According to SOGGA, a (110) film of Ti5Ru3 (about 9 Å thick, with Ni for the outermost Ru) has a density of states N(E) averaged over approximately EF ± 0.2 eV of 0.967 states/eV per atom.